First-principles data

| compound | symmetry | system | method | result |
|---|---|---|---|---|
| LuMg2 | Fd-3m | - | MACE-MPA-0 (machine-learned potential) | enthalpy of formation -0.03 eV/atom |
| In7GaAsSb7 | R3m | +1.2% uniaxial strain along [0001] | PET-OMat-S (machine-learned potential) | volume 35.1 A^3/atom |